DFT results

Q: What does HSE06 give for Cu3AlGa2Te6 [Cm, #8] (Cm order with 40% unlike pairs)?
A: The theoretical band gap Eg is 0.00 eV.

Task: estimate the TASK result for Zr5Ru4Co [P4/mmm].
Answer: theoretical band gap Eg 0.00 eV